[DFT-r2SCAN] monoclinic HfO2 in P21/c, S on O's site next to interstitial Cu, in its lowest form at each charge (remark: not checked against measurements): transition level ε(1-/1+) measured from the VBM = 3.95 eV, dε(+1/-1)/dP, referenced to the VBM = 47 meV/GPa, d(EC − ET)/dp, +1/-1 level = -41 meV/GPa
[DD-r²SCAN] monoclinic ZrO2 in P21/c, Mg on Zr's site next to Ta on Zr's site, in its lowest form at each charge (remark: its two charges lie on unlike sites or axes; not checked against measurements): transition level ε(2-/1-) measured from the VBM = 5.39 eV, dε(-1/-2)/dP, referenced to the VBM = 19 meV/GPa, d(EC − ET)/dp, -1/-2 level = -17 meV/GPa